First-principles data

DFT (PBE) gives the V_Te[0] defect (next to 4 Cd) in tetragonal Cd4MnTe5 (I-4, no. 82) (30-atom simulation cell, with respect to the elemental phases) (remark: doubtful: it includes the strain energy of another functional's geometry) a formation energy of 2.13 eV.

DFT (PBE) predicts that Si3SnGe2 (Cm) has an atomic volume of 24.3 Å^3/atom.

DFT-LDA gives the (100) face of monoclinic Ba2Ca5 (C2/m, no. 12) (t_film = 6.6 Å) a D(E) averaged from about 0.2 eV below to about 0.2 eV above EF of 1.300 states/eV per atom.

DFT (PBE) predicts that PdNi (P-6m2) has a computed Eg of 0.00 eV.

DFT-LDA gives the (10-10) face of rhombohedral NiFe (R-3m, no. 166) (t_film = 5.0 Å) a D(E) averaged from about 0.2 eV below to about 0.2 eV above EF of 1.110 states/eV per atom, a spin polarization near the Fermi level of -67.88 % and a maximum local spin moment of 2.975 μ_B.

DFT-LDA predicts that the (010) surface of Mg4Se3Te (Cm) (4.3 Å film) (remark: doubtful: it includes the strain energy of another functional's geometry) has a surface energy σ of 0.49 J/m².

DFT (PBE) predicts that the (100) face of monoclinic NbW2Mo2 (C2/m, no. 12) (t_film = 6.5 Å) has a D(E) averaged from about 0.2 eV below to about 0.2 eV above EF of 0.999 states/eV per atom.

PBE0@PBE gives a sheet of Bi2Sb2SeSTe4 (remark: doubtful) an IP of 6.30 eV.

PET-OMat-S (machine-learned potential) gives the (100) face of orthorhombic ordered Ga0.5Al0.5N (Pmn2_1, no. 31) (t_film = 7.9 Å) a surface energy σ of 1.97 J/m².

DFT (PBEsol) gives a neutral Se-on-S antisite (site 1 of 3) in In4S5Se (C2) (40-atom cell) (remark: doubtful: the k-points may have missed a band edge, or a crossing of bands) a computed HOMO-LUMO gap of 0.137 eV.

DFT (PBE) gives F substituting for O (3-fold site) in Zr3TiO8 (Fmm2) (1 in 16) (remark: doubtful: it relaxed to a cell whose proportions differ from the given one's by over 8%) a net spin magnetisation per cell of 1 μ_B and a maximum local spin moment of 0.432 μ_B.

DFT (PBEsol) gives BaTaO3 (Pm-3m) an atomic volume of 13.6 Å^3/atom.